Simulation summary

Q: What does B2GP-PLYP-D3(BJ)//ωB97X-D3(BJ) give for dissociative ionization of gas-phase COF$_2$ by electron impact to give CF$_2$⁺ + O + 2e⁻ (remark: not checked against measurements)?
A: The thermodynamic threshold energy at 0 K is 18.01 eV.

Task: estimate the rev-vdW-DF2 result for the reaction Ru(CH2CHCH2)2(cod)(g) + 14 (CH3)2NNH2(g) → Ru(s) + 14 CH3NCH2(g) + 14 HCN(g) + 25 H2(g) (cod: 1,5-cyclooctadiene) (remark: this method missed its lab check, putting depositions too far uphill).
Answer: reaction energy (electronic) 26.36 eV, free energy change of the reaction at 200 °C, 1 bar of each gas -7.44 eV, free energy change of the reaction at 300 °C, 1 bar of each gas -12.99 eV and free energy change of the reaction at 400 °C, 1 bar of each gas -18.61 eV

Q: What does r²SCAN give for a Zn atom (bonded to 5 O; to 6 O without the defect; 3.79 Å from the defect) at an O vacancy (charge +2; the missing O was bonded to 2 Ga and 1 Zn; nearest metals Zn at 1.6 Å, Ga at 2.3 Å, Ga at 2.3 Å, Ga at 2.6 Å and Ga at 3.2 Å) in am-InGaZnO$_4$ (remark: not checked against measurements; a learned potential made the glass; without the cell's charged background, about 0.2 eV higher per unit of positive charge; with the core hole its sign may differ)?
A: The Zn 1s XPS binding energy shift (initial-state approximation) referenced to the mean of all Zn sites in the defect-free film is 0.04 eV and the initial-state zinc 1s core-electron binding energy minus that of the same atom without the defect is 0.53 eV.

Task: estimate the ωB97M-V//r2SCAN+rVV10 result for the reaction In* + 3 F* + 3 HNMe2(g) → In vacancy + In(NMe2)3(g) + 3 HF(g) at a top In atom (originally bonded to 3 O and 3 F) on fluorinated bixbyite In2O3(111), with 3.4 F per nm² (1.78 nm² cell) (remark: r2SCAN+rVV10 missed its lab check on which materials etch).
Answer: overall ΔE per removed atom 8.42 eV